Computed values

Within r2SCAN on HSE06 geometries, Ti on Si's site in beta-Si3N4 [P63/m] (charge -1, spin 1/2, about Cs symmetry, nucleus: Ti with 4 N at 1.93 to 1.99 Å, part of the defect and with the most spin) (remark: transition-metal guests' couplings missed their lab check; the orbital term is left out, and may be large; in a test radical the isotropic part was over 25% off the all-electron value) is found to have a ⁴⁷Ti anisotropic hyperfine coupling b (A∥ = a + 2b) of -13.6 MHz.
Interstitial Ti in 4H-SiC [P63mc] (4H polytype, charge +1, spin 3/2, about C3v symmetry, nucleus: Ti with 6 C at 2.12 to 2.34 Å and 6 Si at 2.22 to 2.47 Å, part of the defect and with the most spin) was studied in r2SCAN on HSE06 geometries (remark: transition-metal guests' couplings missed their lab check; the orbital term is left out, and may be large; in a test radical the isotropic part was over 25% off the all-electron value), where its ⁴⁷Ti anisotropic hyperfine coupling b (A∥ = a + 2b) equals -0.25 MHz.